First-principles data

r2SCAN+rVV10 predicts that a top Si atom (originally bonded to 3 O and 1 F) carrying 1 CH3 (the surface has 1 F fewer) on F-covered α-cristobalite SiO$_2$(101), 4.9 F per nm² (periodic surface cell, 1.63 nm² in area) has a Bader charge of the Si atom of 3.26 e, a total Bader charge of the ligands of -0.69 e, an outward displacement of the Si atom of 0.07 Å, a length of the Si atom's shortest bond to the surface of 1.63 Å and a number of the Si atom's remaining bonds to the surface of 3.